Calculated properties

formula & system & functional & remark & Si 2p3/2 CLS (reference: Si bonded to 3 H and N in SiH$_{3}$(NiPr$_{2}$) gas) [eV] \\
\hline
dried amorphous SiO2, with strained, exposed Si and 1.4 free OH per nm² & Si atom (in C6H16NSi; bonded to 2 H and N, and to O of the surface) of reacted SiH3(NiPr2) (split into C6H16NSi (on O) and H (on Si)), coverage 0.69 per nm² & PBEsol ΔSCF on r2SCAN+rVV10 geometries & not checked against measurements; one small patch, and a learned potential made the glass; the surface is metastable, as it has a lower form; other products may be lower & 0.35 \\